1. Ag1 La2 Sc1 [#44]: DFT (r2SCAN) Ag 4d electron count per atom (filled states) 9.7, Ag 4d-band center vs. E_F (occupied states) -5.06 eV
2. K2CdHfS4 [P2/m]: r²SCAN + spin-orbit coupling r2SCAN-calculated gap including spin-orbit effects 1.37 eV
3. Bi1 Cu2 Ga1 Se4 [#121]: r²SCAN+rVV10 barycentre of the filled part of the Ga 4s band referenced to the valence band edge E_v -8.04 eV, Ga 4p electron count per atom (filled states) 1.8, Se 4p electron count per atom (filled states) 4.6, barycentre of the filled part of the Se 4p band referenced to the valence band edge E_v -3.60 eV
4. Ag1 Se4 Tl2 U1 [#10]: r²SCAN+rVV10 hole effective mass at 11° from [10−1] 0.29 m₀, effective hole mass parallel to b 0.51 m₀, [101] hole mass 0.81 m₀
5. SrTi8S16 [P-3m1]: r²SCAN+rVV10 optical reflectivity R at 450 nm 24 %, optical reflectivity R at 550 nm 39 %, optical reflectivity R at 633 nm 36 %, optical reflectivity R at 650 nm 36 %
6. Au1 In4 Pd15 [#123]: DFT (r2SCAN) N(E_F) 0.69 per eV per atom
7. As4 Ni3 Pd1 Ti3 [#6]: DFT (r2SCAN) As 4s electron count per atom (filled states) 1.6, As 4s-band center vs. E_F (occupied states) -12.29 eV, As 4p electron count per atom (filled states) 3.8, As 4p-band center vs. E_F (occupied states) -4.46 eV
8. YGaAl [C2/m]: DFT (r2SCAN) average interband ε₂ between 800 and 2500 nm 31
9. SrY2Te4 [Pnma]: hybrid DFT (HSE06) calculated minimum direct energy gap 1.45 eV, calculated electronic band gap E_g with SOC included 1.24 eV, calculated smallest direct gap including spin–orbit coupling (SOC) 1.24 eV
10. Ga1 Pd4 Sc2 Sn1 [#166], recoil-free γ-ray resonance absorption by tin-119: DFT (r2SCAN) Sn isomer shift δ (vs. CaSnO3 or SnO2) 1.46 mm/s, nuclear quadrupole splitting of Sn 0.02 mm/s, principal component of the electric field gradient at the tin site -0.27 ×10²¹ V/m², quadrupole asymmetry parameter for tin 0.00
11. C11H9N5O8 [#9]: r²SCAN+rVV10 E(VB) − E(VB−1) 0.00 eV
12. Cr1 Mn3 S6 [#148]: DFT (r2SCAN) nearest-neighbour Mn–S distance 2.40 Å, nearest-neighbour Cr–S distance 2.43 Å
13. S3 Sb1 Y4 [#65]: DFT (r2SCAN) N(E_F) including spin-orbit coupling 0.37 per eV per atom
14. Ni5 Rh1 Se8 [#216]: DFT (r2SCAN) C11 142 GPa, C12 74.7 GPa, C44 35.9 GPa
15. Ac1 Ir1 O6 Ra2 [#148]: hybrid DFT (HSE06) calculated VBM–CBM gap 1.16 eV
16. Bi1 Cl2 F6 Np1 [#59]: r²SCAN+rVV10 mean net atomic charge of Bi from Bader analysis 1.99 e, mean net atomic charge of Np from Bader analysis 3.05 e, mean net atomic charge of Cl from Bader analysis -0.55 e, mean net atomic charge of F from Bader analysis -0.66 e